crystal  symmetry  theory  energy above the ground-state hull [meV per atom]  density [g/cm3]
NaCdNpBr6  P-31c  r2SCAN+U  40  4.76